First-principles data

Formula  Space group  Theory  Result  experiment
gamma-silver sulfide iodide  -  r²SCAN  electronic permittivity 7.38; lowest optical vibration at Γ 34 cm⁻¹; highest vibration at Γ, with the longitudinal shift 262 cm⁻¹; mean frequency of the polar vibrations 61 cm⁻¹  -
Ca₂PdTiO₆  P2₁/m, No. 11  r²SCAN  electronic permittivity 8.70; lowest optical vibration at Γ 56 cm⁻¹; highest vibration at Γ, with the longitudinal shift 787 cm⁻¹; mean frequency of the polar vibrations 64 cm⁻¹  -
CsKSc2O4  Pm  r²SCAN  electronic permittivity 3.90; lowest optical vibration at Γ 77 cm⁻¹; highest vibration at Γ, with the longitudinal shift 606 cm⁻¹; mean frequency of the polar vibrations 214 cm⁻¹; ions' part of the static permittivity 15.1  -
DySCl  Pmmn, No. 59  r²SCAN  electronic permittivity 4.19  -
Na3VO4  I-42m  r²SCAN  electronic permittivity 2.76; lowest optical vibration -77 cm⁻¹; highest vibration at Γ, with the longitudinal shift 894 cm⁻¹  -
Ag₃AsBr₆  R-3, No. 148  r²SCAN  electronic permittivity 5.77; lowest optical vibration at Γ 24 cm⁻¹; highest vibration at Γ, with the longitudinal shift 194 cm⁻¹; mean frequency of the polar vibrations 63 cm⁻¹  -
magnesium azide  P-3m1, No. 164  r²SCAN  electronic permittivity 2.53  -
BaZn₂V₂O₈  P-3, No. 147  r²SCAN  electronic permittivity 3.22; lowest optical vibration at Γ 63 cm⁻¹; highest vibration at Γ, with the longitudinal shift 1053 cm⁻¹  -
NaAlSiO₄  P1, No. 1  r²SCAN  electronic permittivity 2.28  -
LaBiO₂Cl₂  P4/nmm, No. 129  r²SCAN  electronic permittivity 4.94  -
K2AuP  Cmcm  r²SCAN  electronic permittivity 6.31  -
rhombohedral AgBiSe2  R-3m  r²SCAN  electronic permittivity 19.15  -
Rb₂BiReO₆  R3m, No. 160  r²SCAN  electronic permittivity 3.05; lowest optical vibration at Γ -70 cm⁻¹; highest vibration at Γ, with the longitudinal shift 915 cm⁻¹  -
Ba(ClO2)2  Imm2  r²SCAN  electronic permittivity 2.75; lowest optical vibration at Γ -132 cm⁻¹; highest vibration at Γ, with the longitudinal shift 915 cm⁻¹  -
TlGeCl₃  R3c, No. 161  r²SCAN  electronic permittivity 3.66; lowest optical vibration at Γ 30 cm⁻¹; highest vibration at Γ, with the longitudinal shift 309 cm⁻¹; mean frequency of the polar vibrations 46 cm⁻¹  -
ThAg₂P₂  P-3m1, No. 164  r²SCAN  electronic permittivity 14.60; lowest optical vibration at Γ 78 cm⁻¹; highest vibration at Γ, with the longitudinal shift 290 cm⁻¹  -
potassium fluoroberyllate  Pnma, No. 62  r²SCAN  electronic permittivity 1.95  -
RbNi2Se3  R-3m  r²SCAN  electronic permittivity 12.69  -
tetragonal Rb₂KScF₆  -  r²SCAN  electronic permittivity 2.06; lowest optical vibration 18 cm⁻¹; highest vibration at Γ, with the longitudinal shift 544 cm⁻¹; largest principal refractive index 1.44; largest principal Born charge of Sc 3.36 e  -
Be(BF₄)F  I2₁2₁2₁, No. 24  r²SCAN  electronic permittivity 1.67  -
KBaP  P-62m  r²SCAN  electronic permittivity 6.97  -
barium hexafluorogermanate  R-3m, No. 166  r²SCAN  electronic permittivity 2.25; lowest optical vibration at Γ -24 cm⁻¹; highest vibration at Γ, with the longitudinal shift 648 cm⁻¹  -
RbTaF6  R-3  r²SCAN  electronic permittivity 2.13; lowest optical vibration at Γ 74 cm⁻¹; highest vibration at Γ, with the longitudinal shift 686 cm⁻¹  -
vanadium(V) oxide  Pnma, No. 62  r²SCAN  electronic permittivity 4.86  V2O5 (Pmmn): electronic permittivity = 4